Calculated properties

| Crystal | System | Method | Remark | 1-sigma scatter of the Ga 2p core-electron binding energy shift (ΔCEBE) across 7 sites where the atom concerned is gallium [eV] | 1-sigma scatter of the Zn 2p core-electron binding energy shift (ΔCEBE) across 22 sites where the atom concerned is zinc [eV] |
|---|---|---|---|---|---|
| amorphous Ga-Zn oxide (Ga:Zn = 1:2) | nearest metal to an H on metal at interstitial H (charge -1) | HSE06 ΔSCF on r2SCAN geometries | not checked against measurements; a learned potential made the glass; some sites include a lasting rearrangement of the glass; most sites probably have a lower form | 0.22 | 0.27 |